{"compound": "Ta2TiMo9", "space_group": "Immm", "method": "DFT (PBEsol)", "average volume per atom [Å³/atom]": 15.6}
{"compound": "Pt2CuAl3", "space_group": "P-3m1", "method": "DFT (PBEsol)", "elastic stiffness constant C33 [GPa]": 295.7, "elastic stiffness constant C44 [GPa]": 44.46, "Drude plasma energy ħω_p averaged over directions [eV]": 6.116, "unscreened plasma energy in the basal plane [eV]": 6.711, "Drude plasma energy ħω_p along the c axis [eV]": 4.707, "direction-averaged ρλ [10⁻¹⁶ Ω m²]": 13.36}
{"compound": "rock-salt lead(II) sulfide", "method": "r2SCAN+rVV10", "max. Γ phonon freq. (computed cell) [cm⁻¹]": 240.2}
{"compound": "orthorhombic magnesium mercury zinc telluride (Mg2HgZnTe4)", "space_group": "No. 25", "system": "+1.6% biaxial strain in the (100) plane, other dimensions held", "method": "DFT (r2SCAN)", "average nearest-neighbour interatomic distance [Å]": 2.763, "d_min(Mg–first shell) [Å]": 2.816, "maximum distance from Mg to its first-shell neighbors [Å]": 2.832}